Computed values

Calculations on Tm5Ru2 in C2/c with r2SCAN meta-GGA yield a crystal density of 10.26 g/cc, a formation energy with respect to competing phases of -7 meV atom⁻¹ and a total density of states (TDOS) at E_F of 0.68 per eV per atom.